DFT results

tetragonal MnIrSn intermetallic [P4/nmm, no. 129]; DFT (r2SCAN); density 11.04 g/cm³; cohesive energy 4.81 eV/atom; states at Fermi level 0.283 per eV per atom
orthorhombic tricobalt tetraoxide [I222, no. 23]; r²SCAN+U; density 4.42 g/cm³; energy above competing phases 287 meV/atom [observed: Co3O4 (Fd-3m): density 6.07 g/cm³ (288 to 298 K)]
orthorhombic MgFe2F6 (magnesium iron fluoride) [Cmmm, no. 65]; r²SCAN+U; density 3.90 g/cm³; energy above competing phases 12 meV/atom
monoclinic Cs3Cd2As2F13 [C2/m, no. 12]; DFT (r2SCAN); density 4.81 g/cm³; energy above competing phases 24 meV/atom; cohesive energy 3.65 eV/atom
BaTiN2 [P4/nmm]; r²SCAN+rVV10; density 5.61 g/cm³; energy above competing phases -125 meV/atom; cohesive energy 5.78 eV/atom
ceria (cerium(IV) oxide) [Fm-3m, no. 225], spin-unpolarized; DFT (PBE); density 7.01 g/cm³; cohesive energy 6.97 eV/atom [observed: CeO2 (Fm-3m): density 7.3 g/cm³ (given as specific gravity)]
orthorhombic CsTh2Se6 (cesium thorium selenide) [Immm, no. 71]; r²SCAN+rVV10; density 6.34 g/cm³; energy above competing phases 14 meV/atom; cohesive energy 4.99 eV/atom; states at Fermi level 0.07 per eV per atom
rhombohedral ordered Cs1.5Rb0.5O [R3m, no. 160]; r²SCAN+rVV10; density 4.59 g/cm³; energy above competing phases 16 meV/atom; cohesive energy 2.64 eV/atom